Compound & Space group & Case & Functional & Remark & Result & observed \\
\hline
AgVTeO6 & P-31c & - & DFT (r2SCAN) & - & density 5.61 g/cm³; energy above competing phases 36 meV/atom; cohesive energy 4.39 eV/atom & - \\
Ba3Au4Ge4 (barium gold germanide) & Immm & - & DFT (r2SCAN) & - & density 8.78 g/cm³; energy above competing phases 21 meV/atom; cohesive energy 3.85 eV/atom; states at Fermi level 0.50 per eV per atom & - \\
Zr-Mo-In compound Zr2MoIn & P4/mmm & (001)-oriented surface & DFT (r2SCAN) & on the Zr side of (001), N next to Zr, H to Mo and Zr & energy of NH3's fragments side by side in r2SCAN -2.33 eV & - \\
ZnHfO3 (zinc hafnium oxide) & R-3c & - & hybrid DFT (HSE06) & - & computed band gap 5.25 eV & - \\
Nd3IrSi2 (neodymium iridium silicide) & Pnma & (102)-oriented surface & DFT (r2SCAN) & - & surface energy 1.05 J/m2 & - \\
2H Cu3Al martensite & - & - & DFT (r2SCAN) & - & root-mean-square Fermi velocity 9.85 10⁵ m/s; plasma frequency along a 8.94 eV; plasma frequency along b 7.36 eV; plasma frequency along c 7.75 eV & - \\
Y8NbPd7Bi8 & F-43m & - & DFT (r2SCAN) & - & volume 25.5 Å³/atom & - \\
dicobalt boride & I4/mcm & double counting: fixed, kelvin: 600 & r2SCAN+DMFT at 600 K with a fixed double counting, paramagnetic & - & paramagnet's gap by DMFT 0.0 eV & Co2B (I4/mcm): band gap 0 eV (a metal, no gap) \\